Simulation summary

Formula; Space group; System; Functional; Remark; Highest-frequency Γ mode without LO–TO splitting [cm^-1]
cerium iridium boride CeIr3B; Pm-3m; -; SevenNet-l3i5 (machine-learned potential); without LO-TO splitting; 342
CdAl2Te4; P-42m; -; PBEsol; without LO-TO splitting; 345
intermetallic Sc8MnCu2; C2/m; -; MACE-MPA-0 (machine-learned potential); without LO-TO splitting; 222
Zn3NbAu4; P4/mmm; -; PET-MAD-S 1.6 (machine-learned potential); without LO-TO splitting; 180
Al5N4As; R-3m; -; HSE06; without LO-TO splitting; 841
Ga7N2P2Sb3; R3m; -; PET-OMat-S (machine-learned potential); without LO-TO splitting; 562
SbRhF6; R-3; -; SevenNet-l3i5 (machine-learned potential); without LO-TO splitting; 490
palladium titanium telluride PdTi2Te4; C2/m; -; PET-OMat-S (machine-learned potential); without LO-TO splitting; 253
zinc rhodium silicide ZnRhSi2; P4/nmm; -; PBEsol; without LO-TO splitting; 457
Fe4MnGa5; P4/mmm; -; MACE-MPA-0 (machine-learned potential); without LO-TO splitting; 222
intermetallic HfCoGa2; Cmcm; -; PBEsol; without LO-TO splitting; 274
intermetallic TiCoPtAl; I-4m2; -; SevenNet-0 (machine-learned potential); without LO-TO splitting; 271
Na2CsAsO4; I-42m; -; PET-MAD-S 1.6 (machine-learned potential); without LO-TO splitting; 792
potassium lanthanum hafnium oxide KLaHf2O6; P4/mmm; -; MACE-MPA-0 (machine-learned potential); without LO-TO splitting; 769
potassium cadmium zinc fluoride K2CdZnF6; Fm-3m; -; PET-MAD-S 1.6 (machine-learned potential); without LO-TO splitting; 533
Y6PdIn2; P-62m; -; MACE-MPA-0 (machine-learned potential); without LO-TO splitting; 134
Al3CuAs2Te2; P-4m2; -; PBEsol; without LO-TO splitting; 370
Cs2PoI6; Fm-3m; -; r2SCAN+D3(BJ)-ATM; without LO-TO splitting; 140
In4GaN4As; I-4m2; -; MACE-MPA-0 (machine-learned potential); without LO-TO splitting; 532
LaGa2; P6/mmm; +1% uniaxial strain along [1-100]; SG4; without LO-TO splitting; 246
Li3NbO4 (lithium orthoniobate); P2/c; -; PBEsol; without LO-TO splitting; 781
Dy2La2Ge2O; I4/mmm; -; SevenNet-0 (machine-learned potential); without LO-TO splitting; 221
Mg3ZnGe8O20; Pm; -; rigid-ion Morse (force field); without LO-TO splitting; 961
Ca2HfSc3Ir4; C222; -; MACE-MPA-0 (machine-learned potential); without LO-TO splitting; 220